Simulation summary

According to r2SCAN+rVV10, W_1 on Nb(100) (remark: this method missed its lab check on metal adatoms) has a ΔE_ads from the free atom (negative = exothermic) of -7.420 eV.
At the RPBE level, Al(111) with Ir in a quarter of its top layer (remark: the added element's arrangement is assumed) shows a work function of 4.04 eV.